Task: estimate the HSE06 result for monoclinic ordered IrSb0.5P1.5 [P21, No. 4].
Answer: calculated Eg 1.23 eV

Task: estimate the r2SCAN result for monoclinic barium germanate [P21/c, No. 14].
Answer: calculated minimum direct band gap 4.41 eV